DFT results

With r2SCAN meta-GGA, we obtain for CaYPd2 (space group P4/mmm) a volume-normalized absorption cross section of a small nanosphere in water (400–700 nm) of 36 μm²/μm³ and a volume-normalized absorption cross section of a small nanosphere in water (700–1350 nm) of 5.4 μm²/μm³.
Calculations on Ba2Pt4InSn (space group P-3m1) with r2SCAN meta-GGA yield a volume-normalized absorption cross section of a small nanosphere in water (400–700 nm) of 27 μm²/μm³ and a volume-normalized absorption cross section of a small nanosphere in water (700–1350 nm) of 5.3 μm²/μm³.